Computed values

| Compound | System | Functional | Remark | Transition level above valence band of monoclinic HfO2 (0/-1) [eV] |
|---|---|---|---|---|
| an O vacancy near the interface of monoclinic HfO2(001) on amorphous SiO2 | 0.8 Å into the monoclinic HfO2 from interface 2 | TASK | one site in one model; the same calculation in HSE06 missed its lab check | 5.03 |